Computed values

At the r2SCAN meta-GGA level, tetragonal PdMoV2 (P4/mmm, No. 123) shows a volume of 14.4 Å³ per atom.
According to r2SCAN+U+rVV10, trigonal Co2AgCs3Cl8 (P-3m1, No. 164) has a nearest neighbours (Co–Cl) of 2.22 Å, a nearest neighbours (Ag–Cl) of 2.71 Å and a nearest neighbours (Cs–Cl) of 3.31 Å.
At the r2SCAN meta-GGA level, CaRh6Sn6 (Immm) shows a reflectance (450 nm) of 43 %, a reflectance (550 nm) of 45 %, a reflectance (633 nm) of 54 % and a reflectance (650 nm) of 56 %.
According to r2SCAN meta-GGA, cubic Y4PS3 (Pm-3m, No. 221) has a mean interband ε2 from 800 to 2500 nm of 3.5.